DFT results

compound & symmetry & system & theory & remark & computed band gap [eV] \\
\hline
CrAl & Fd-3m & ε_biax = -1.5% in the (110) plane & PBEsol+SOC & - & 0.28 \\
Mo2As2P & Imm2 & Imm2 ordered phase, 30% dissimilar pairs & HSE06 & - & 0.00 \\
InSbSe2 & C2/m & - & HSE06 & - & 0.69 \\
Rh4CuAl5 & P4/mmm & under biaxial strain of +2.4% in the (001) plane, other dimensions fixed & HSEsol & - & 0.00 \\
MoMnFeGa & F-43m & - & HSE12 & doubtful & 0.34 \\
Ag8Li & P-3m1 & - & r2SCAN & - & 0.00 \\
Sr3Sb2O8 & R-3m & +1% biaxial strain in the (0001) plane & GW (G₀W₀@r²SCAN) & - & 5.04 \\
Zn2Cd3S3Te2 & R3m & - & SCAN0 & - & 1.54 \\